Simulation summary

When a Ba self-interstitial in BaPtCl6 (C2/c) is calculated with r2SCAN+rVV10 with HSE06 band edges (remark: further charges may be stable), the zero-phonon line energy E_ZPL for capture of a hole by the defect with charge +1 is 1.49 eV, the reorganisation energy λ for hole capture by a centre of charge +1 is 0.81 eV, the average phonon energy for hole capture in charge state +1 is 25 meV, the S (Huang–Rhys, lower bound) for h⁺ capture at q = +1 is 32.5, the classical activation energy for non-radiative capture of a hole by the defect with charge +1 is 0.14 eV and the PL peak position for radiative hole capture by the +1 charge state is 0.68 eV. When the Sc4MgRh5 (101) surface (P4/mmm) (ScRh-terminated, with ScRh and MgRh beneath) is calculated with DFT-r2SCAN, the surface relaxation Δz of the outer Sc atoms (relative to the slab center, outward positive) is -0.08 angstrom and the surface relaxation Δz of the outer Rh atoms (relative to the slab center, outward positive) is -0.28 angstrom. We ran DFT-r2SCAN on the Heusler Co2HfGa (111) surface (terminated by half a plane of Hf, with Co beneath) and found that its surface relaxation Δz of the outer Hf atoms (relative to the slab center, outward positive) is -0.10 angstrom. When a neutral vacancy on the Te sublattice in zinc-blende BeTe (Te-rich) is calculated with DFT-r2SCAN, the defect formation energy is 4.82 eV. When La5Ir2O12 (C2/m) is calculated with DFT-r2SCAN, the ΔEf is -2.81 eV/atom. When the RbCON4H (010) surface (P-1) (Rb-terminated, with O beneath, from the bulk band edges) is calculated with DFT-HSE06, the valence band maximum below the vacuum level is 4.97 eV. We ran r2SCAN with HSE06 band edges on F on O's site in Ba2MgMoO6 (Fm-3m) (in the growth that favours it most) (remark: further charges may be stable) and found that its ΔHf (EF = E_VBM + Eg/2) is -0.95 eV. We ran DFT-HSE06 on Ga substituting for Ge in alpha-quartz GeO2 (P3121) and found that its (+3/0) transition level above the valence band is 1.51 eV, its (+3/0) transition level below the conduction band is 4.09 eV, its acceptor ionization energy (0/-1) is 1.61 eV and its (0/-1) acceptor level below the conduction band is 3.99 eV. We ran r2SCAN+rVV10 with HSE06 band edges on Si substituting for As in Ba2SrAs4 (Fdd2) (site 16b at 0.08 0 0.01) and found that its zero-phonon line energy E_ZPL for capture of a hole by the defect with charge -1 is 0.75 eV, its reorganisation energy λ for hole capture by a centre of charge -1 is 0.21 eV, its average phonon energy for hole capture in charge state -1 is 22 meV, its S (Huang–Rhys, lower bound) for h⁺ capture at q = -1 is 9.5, its classical activation energy for non-radiative capture of a hole by the defect with charge -1 is 0.35 eV and its PL peak position for radiative hole capture by the -1 charge state is 0.54 eV. When Ni substituting for Zn in Ca5ZnO6 (C2/m) (in the growth that favours it most) is calculated with r2SCAN with HSE06 band edges, the ΔHf (EF = E_VBM + Eg/2) is 0.00 eV. When a random mixed crystal of PbTeS (37.1% S) (Fm-3m) is calculated with r2SCAN+rVV10, the volume per atom is 31.3 Å3/atom. When the zinc-blende GaAs (110) surface (F-43m) (GaAs-terminated, with GaAs beneath) is calculated with DFT-r2SCAN, the surface relaxation Δz of the outer Ga atoms (relative to the slab center, outward positive) is -0.45 angstrom and the surface relaxation Δz of the outer As atoms (relative to the slab center, outward positive) is 0.23 angstrom.